r2SCAN+SOC predicts that HfScAu8Zn2 [P-1, #2] has a DOS near EF (about ±0.4 eV) of 0.328 states/eV per atom.
HISS predicts that Pt3Au6Zn2Hg [Cmm2, #35] has a DOS near EF (about ±0.4 eV) of 0.232 states/eV per atom and a mixing energy relative to PtAu2Zn and PtAu2Hg in the P4mm structure of 15.09 meV atom⁻¹.
DFT (PBEsol) gives Ru4AlSn3 [Im-3m, #229] a DOS near EF (about ±0.4 eV) of 0.285 states/eV per atom, a shear modulus (VRH average) of 92.82 GPa, a Hill-averaged Young's modulus of 241.8 GPa, a highest phonon frequency at q = 0 for the cell used in the calculation of 254.8 cm^-1, a mixing energy relative to RuAl and RuSn in the Pm-3m structure of -3.777 meV atom⁻¹ and a Poisson's ratio (Voigt–Reuss–Hill average) of 0.302.
r2SCAN meta-GGA gives La2Au4Zn3Cd [C222] a DOS near EF (about ±0.4 eV) of 0.516 states/eV per atom, a highest phonon frequency at q = 0 for the cell used in the calculation of 167.6 cm^-1 and a mixing energy relative to LaAu2Zn2 and LaAu2Cd2 in the I4/mmm structure of 10.24 meV atom⁻¹.